* K2MnSe2 (No. 72), temperature: 300: Boltzmann equation in the hybrid HSE06 mean ratio of phonon linewidth to phonon frequency at room temperature from the Boltzmann equation with HSE06 force constants 3.75 %, relative coherence contribution to the lattice thermal conductivity at room temperature (BTE, HSE06) 13.13 %
* SrCaYRuO6 (Pc): r2SCAN meta-GGA (remark: without scattering by spins) lattice thermal conductivity along the a axis at room temperature from the Boltzmann transport equation with r2SCAN 2.67 W m⁻¹ K⁻¹, lattice thermal conductivity along the b axis at room temperature (BTE, r2SCAN) 2.76 W m⁻¹ K⁻¹, κph ∥ c (300 K, BTE, r2SCAN) 2.63 W m⁻¹ K⁻¹, r2SCAN-BTE orientationally averaged lattice thermal conductivity at room temperature in the isotopically pure limit 2.77 W m⁻¹ K⁻¹, highest principal lattice thermal conductivity (LTC) at room temperature from an r2SCAN phonon BTE calculation 2.99 W m⁻¹ K⁻¹
* Mo2C (No. 140): r2SCAN meta-GGA density 9.63 g cm⁻³, energy relative to competing phases 356 meV/atom, cohesive energy 6.06 eV per atom, density of states at the Fermi energy 0.63 per eV per atom; vs measured: Mo2C (cph (L'_3), P63/mmc): density = 9.18 g/cm³ (293 K); Mo2C (β, hexagonal, P63/mmc): cohesive energy = 7.18 eV per atom (atomization energy from thermochemical data at 298 K)
* LiBa5Nb4O15 (R-3m): r2SCAN meta-GGA shear modulus μ 71 GPa, Young's modulus E 181 GPa
* SrCu3Mn4O12 (No. 204): Boltzmann equation in r²SCAN+U+rVV10 average phonon linewidth-to-frequency ratio at room temperature from the Boltzmann transport equation with r2SCAN+U 0.80 %
* L12 YbPd3: r2SCAN meta-GGA E_form -0.72 eV per atom
* gamma-Cu2V2O7: r²SCAN+U density 4.22 g cm⁻³, energy relative to competing phases 6 meV/atom; vs measured: Cu2V2O7 (β (ziesite), C2/c): density = 3.86 g/cm³ (measured specific gravity, synthetic)
* Sc6NbO12 (No. 148): Meep, on r²SCAN wire-grid polarizer extinction ratio at 248 nm 14.4 dB, transmission of the wire grid at 248 nm 61 %
* MgBe2Te3 (Cc): Boltzmann equation in r²SCAN wave-like tunneling fraction of the lattice thermal conductivity at room temperature calculated with r2SCAN 0.77 %, highest-to-lowest directional ratio of lattice thermal conductivity κl at room temperature obtained by solving the BTE with r2SCAN force constants 1.08, r2SCAN BTE phonon thermal conductivity κph in the direction of poorest heat conduction at room temperature 14.66 W m⁻¹ K⁻¹, mode-averaged phonon linewidth normalized by frequency at room temperature with the r2SCAN meta-GGA 0.6 %, directionally averaged lattice thermal conductivity κL at room temperature from the r2SCAN phonon BTE 15.29 W m⁻¹ K⁻¹
* hexagonal GdInO3, temperature: 400: r2SCAN meta-GGA (remark: without scattering by spins) highest principal lattice thermal conductivity (LTC) at 400 K from an r2SCAN phonon BTE calculation 9.66 W m⁻¹ K⁻¹, r2SCAN-BTE orientationally averaged lattice thermal conductivity at 400 K in the isotopically pure limit 9.00 W m⁻¹ K⁻¹, lattice thermal conductivity along the a axis at 400 K from the Boltzmann transport equation with r2SCAN 8.49 W m⁻¹ K⁻¹, lattice thermal conductivity along the b axis at 400 K (BTE, r2SCAN) 8.49 W m⁻¹ K⁻¹, κph ∥ c (400 K, BTE, r2SCAN) 9.66 W m⁻¹ K⁻¹
* LuZnGaO4 (No. 160): perturbation theory (r²SCAN) ε∞ used in AMSET 3.9
* MgHgSe2(102) (No. 122): r²SCAN+rVV10 surface formation energy 0.46 J m-2